r²SCAN predicts that Pd4ScSr2Sb3 in P-4m2 has a perceptual lightness L* of 72, a CIELAB a* of 2, a b* of 5 and a chroma in the CIE L*a*b* colour space of 5. r²SCAN predicts that AuCuIrMg3Y3 in P-6 has a perceptual lightness L* of 82, a CIELAB a* of 1, a b* of 4 and a chroma in the CIE L*a*b* colour space of 4. r²SCAN predicts that Mo4W5 in C2/m has a perceptual lightness L* of 80, a CIELAB a* of 0.00, a b* of 2 and a chroma in the CIE L*a*b* colour space of 2. r²SCAN gives Al8Mg in I4/mmm a perceptual lightness L* of 96, a CIELAB a* of 0.00, a b* of 0.00 and a chroma in the CIE L*a*b* colour space of 1. r²SCAN gives Pd3Ca2As2 in C2/m a perceptual lightness L* of 72, a CIELAB a* of 4, a b* of 4 and a chroma in the CIE L*a*b* colour space of 6. r²SCAN predicts that Sc2Hf2Zr3 in C2/m has a perceptual lightness L* of 79, a CIELAB a* of 0.00, a b* of 0.00 and a chroma in the CIE L*a*b* colour space of 0.00. r²SCAN predicts that Pt5Pd2La5 in C2/m has a perceptual lightness L* of 73, a CIELAB a* of 0.00, a b* of 2 and a chroma in the CIE L*a*b* colour space of 2. r²SCAN predicts that Bi2Pt3 in Ibam has a perceptual lightness L* of 79, a CIELAB a* of 2, a b* of 2 and a chroma in the CIE L*a*b* colour space of 3. r²SCAN gives Ga4InCu3La2 in P-4m2 a perceptual lightness L* of 77, a CIELAB a* of 1, a b* of 1 and a chroma in the CIE L*a*b* colour space of 2. r²SCAN predicts that Ni6MgSc5 in Immm has a perceptual lightness L* of 67, a CIELAB a* of 8, a b* of 0.00 and a chroma in the CIE L*a*b* colour space of 8. r²SCAN gives Ru2BaGe2B in P4/mmm a perceptual lightness L* of 71, a CIELAB a* of 3, a b* of 10 and a chroma in the CIE L*a*b* colour space of 10. r²SCAN gives AuSi in Cmcm a perceptual lightness L* of 74, a CIELAB a* of -2, a b* of -3 and a chroma in the CIE L*a*b* colour space of 4. r²SCAN predicts that Au2IrSc in P4/mmm has a perceptual lightness L* of 84, a CIELAB a* of 0.00, a b* of 2 and a chroma in the CIE L*a*b* colour space of 2. r²SCAN gives Al8Au4BaGe in P4mm a perceptual lightness L* of 69, a CIELAB a* of 2, a b* of -12 and a chroma in the CIE L*a*b* colour space of 12. r²SCAN predicts that IrRh2MgB in P4/mmm has a perceptual lightness L* of 81, a CIELAB a* of -3, a b* of 2 and a chroma in the CIE L*a*b* colour space of 3. r²SCAN predicts that Ca2PdAu3 in Pmm2 has a perceptual lightness L* of 70, a CIELAB a* of 4, a b* of -2 and a chroma in the CIE L*a*b* colour space of 4. r²SCAN predicts that MgPd9Bi2 in P4/mmm has a perceptual lightness L* of 85, a CIELAB a* of -2, a b* of 1 and a chroma in the CIE L*a*b* colour space of 2. r²SCAN gives TaHf2C2 in C2/c a perceptual lightness L* of 72, a CIELAB a* of 2, a b* of 2 and a chroma in the CIE L*a*b* colour space of 3. r²SCAN predicts that PdIrHfSc in F-43m has a perceptual lightness L* of 71, a CIELAB a* of 12, a b* of 18 and a chroma in the CIE L*a*b* colour space of 22. r²SCAN gives Ir3Nd2Ge5 in Ibam a perceptual lightness L* of 71, a CIELAB a* of 1, a b* of 0.00 and a chroma in the CIE L*a*b* colour space of 1. r²SCAN predicts that AlPtNi2 in P4/mmm has a perceptual lightness L* of 84, a CIELAB a* of -1, a b* of 2 and a chroma in the CIE L*a*b* colour space of 2. r²SCAN predicts that YPt7Sn2P2 in I4/mmm has a perceptual lightness L* of 81, a CIELAB a* of -2, a b* of -1 and a chroma in the CIE L*a*b* colour space of 2. r²SCAN gives PdIr4B4 in P-1 a perceptual lightness L* of 73, a CIELAB a* of 0.00, a b* of 2 and a chroma in the CIE L*a*b* colour space of 2. r²SCAN predicts that TiCoIn in Cmcm has a perceptual lightness L* of 82, a CIELAB a* of -1, a b* of -2 and a chroma in the CIE L*a*b* colour space of 2. r²SCAN gives SnFe2MnN in P4/mmm a perceptual lightness L* of 77, a CIELAB a* of 0.00, a b* of 1 and a chroma in the CIE L*a*b* colour space of 1. r²SCAN gives In5ZrSc4 in P4/mmm a perceptual lightness L* of 75, a CIELAB a* of 1, a b* of -1 and a chroma in the CIE L*a*b* colour space of 2. r²SCAN predicts that GdB4 in P4/mbm has a perceptual lightness L* of 66, a CIELAB a* of 2, a b* of 7 and a chroma in the CIE L*a*b* colour space of 7. r²SCAN gives Ti4C2P in Cmcm a perceptual lightness L* of 72, a CIELAB a* of 0.00, a b* of -2 and a chroma in the CIE L*a*b* colour space of 2. r²SCAN predicts that SnIn2Ir2RuY3 in Amm2 has a perceptual lightness L* of 74, a CIELAB a* of 6, a b* of -3 and a chroma in the CIE L*a*b* colour space of 6. r2SCAN+rVV10 predicts that Au2La3Sb3 in P63/mmc has a perceptual lightness L* of 73, a CIELAB a* of 3, a b* of 1 and a chroma in the CIE L*a*b* colour space of 4. r2SCAN+rVV10 gives BaGeP in P21/m a perceptual lightness L* of 62, a CIELAB a* of -2, a b* of 7 and a chroma in the CIE L*a*b* colour space of 8. r²SCAN predicts that AlAu4Sc2Ca in R-3m has a perceptual lightness L* of 81, a CIELAB a* of -1, a b* of 10 and a chroma in the CIE L*a*b* colour space of 10.